Compound, Space group, System, experimental value, Functional, Remark, Result
Pd2MnGa, #225, pressure: 5 GPa, -, r²SCAN, -, density of states within about 0.2 eV of the Fermi level 0.423 states/eV per atom; mean Fermi velocity 7.745 10⁵ m/s; spin polarisation near the Fermi level -18.93 %; largest spin moment on one atom 4.064 μB
Ca2CuGe2, C2/m, -, -, r²SCAN, -, density of states within about 0.2 eV of the Fermi level 0.302 states/eV per atom
CdSnBi2, P4/mmm, -, -, LDA, -, density of states within about 0.2 eV of the Fermi level 0.554 states/eV per atom; mean Fermi velocity 8.261 10⁵ m/s
TiFeGa, #107, in the unit cell of VFeGa, -, HSE, -, density of states within about 0.2 eV of the Fermi level 0.494 states/eV per atom; mean Fermi velocity 3.721 10⁵ m/s; shear modulus (Hill average) 98.88 GPa; Young's modulus (Hill average) 261.7 GPa; elastic constant C11 414.2 GPa; elastic constant C12 148.7 GPa
VPSe, #71, -, -, GGA-PBEsol, -, density of states within about 0.2 eV of the Fermi level 0.790 states/eV per atom; spin polarisation near the Fermi level 12.81 %; largest spin moment on one atom 0.262 μB
PdZnIn4, #123, -, -, HSE12, -, density of states within about 0.2 eV of the Fermi level 0.272 states/eV per atom
Mg, I4/mmm, -, -, GGA-PBEsol, -, density of states within about 0.2 eV of the Fermi level 0.432 states/eV per atom; mean Fermi velocity 10.43 10⁵ m/s; elastic constant C11 31.50 GPa; elastic constant C12 41.33 GPa; elastic constant C13 35.21 GPa; elastic constant C33 49.37 GPa
WC-type molybdenum monocarbide, -, -, -, MS2, -, density of states within about 0.2 eV of the Fermi level 0.201 states/eV per atom; mean Fermi velocity 5.621 10⁵ m/s
Sc2TiZnN, #123, "-4.5% strain along [001], no Poisson relaxation", -, vdW-DF-C09, -, density of states within about 0.2 eV of the Fermi level 0.624 states/eV per atom
LaMnPdSb2, #129, -, -, LDA, -, density of states within about 0.2 eV of the Fermi level 0.715 states/eV per atom; spin polarisation near the Fermi level -41.73 %; largest spin moment on one atom 2.954 μB
BaMoCl6, R-3, -, -, LDA, -, density of states within about 0.2 eV of the Fermi level 0.730 states/eV per atom; spin polarisation near the Fermi level 100 %; largest spin moment on one atom 1.507 μB
Au2Ag3, Immm, +5.4% shear strain between [010] and [100], -, GGA-PBEsol, -, density of states within about 0.2 eV of the Fermi level 0.242 states/eV per atom; energy relative to the unstrained cell 7.505 meV/atom; shear stress 2.663 GPa
BaCuZn2, Cmcm, +0.75% uniaxial strain along [100], -, TM, -, density of states within about 0.2 eV of the Fermi level 0.517 states/eV per atom
ZrPd5Zn, P4/mmm, -, -, SG4, -, density of states within about 0.2 eV of the Fermi level 0.552 states/eV per atom; shear modulus (Hill average) 62.18 GPa; Young's modulus (Hill average) 165.3 GPa; elastic constant C11 229.9 GPa; elastic constant C12 119.4 GPa; elastic constant C13 138.9 GPa
Ti4Mn3Fe, #123, -, -, AM05, -, density of states within about 0.2 eV of the Fermi level 0.945 states/eV per atom
FeS (iron(II) sulfide), #187, -, "FeS (hexagonal): ordered moment 4 μB (for Fe, neutron diffraction)", MS-PBEl, not the ground state, density of states within about 0.2 eV of the Fermi level 0.567 states/eV per atom; mean Fermi velocity 2.606 10⁵ m/s; spin polarisation near the Fermi level -15.59 %; largest spin moment on one atom 3.439 μB